Computed values

Crystal	Space group	Case	Theory	Remark	Total spin moment per cell [μB]	Largest local magnetic moment (spin contribution) [μB]
H2Cu3O2F4	P21/c	neutral Cu vacancy (site 2 of 2), 44-atom cell	GGA-PBEsol	not the ground state; doubtful: the moment doesn't fit the electron count, so bands are partly filled on this k-mesh	8.643	0.928
SrLaAgS₂Te	Cmcm, orthorhombic	Bi dopant on a Te site, 25% Bi-doped	MGGAC	doubtful: the k-mesh, or the interpolation on it, may be too coarse	0.336	0.113
RhPt₂ZnO₆	Cmmm, orthorhombic	Au dopant on a Pt site, site fraction 1/6	vdW-DF-cx	doubtful: the k-mesh, or the interpolation on it, may be too coarse	0.001	0.001
Mg₂Zn₃S₄Se	Cm, monoclinic	neutral Zn-site vacancy (next to 3 S and 1 Se), simulation box of 30 atoms	r2SCAN meta-GGA	doubtful: the moment doesn't fit the electron count, so bands are partly filled on this k-mesh	1.667	0.380